DFT results

crystal & space group & case & method & result \\
\hline
p-chloranil (C₆Cl₄O₂) & - & +0.75% biaxial strain in the (001) plane & HSE06+D3 & maximum first-shell bond length around oxygen 1.212 Å \\
Ge₂N₂O & Imm2, #44 & +2% biaxial strain in the (100) plane & GGA-PBEsol & maximum first-shell bond length around oxygen 1.773 Å; ε⊥ (normal to the (100) plane) -0.275 % \\